According to DFT (r2SCAN), H_i near the a-Al2O3/a-InGaZn4O7 interface (depth of 3.9 Å in amorphous InGaZn4O7 from interface 2, 1 O neighbor(s) in charge state +1, 1 In and 1 Zn neighbor(s) in charge state -1) (remark: one site in one model; shallow levels aren't counted; includes a wider rearrangement of the stack; its depth differs with its charge) has a stable charge across the gap of amorphous InGaZn4O7 of 1 e. At the HISS level, Al_Zn defect near the interface between amorphous HfO2 and the amorphous InGaZn4O7 beneath it (0.1 angstroms inside the InGaZn4O7 (amorphous) from interface 1) (remark: one site in one model; shallow levels aren't counted) shows a stable charge across the gap of amorphous InGaZn4O7 of 1 e.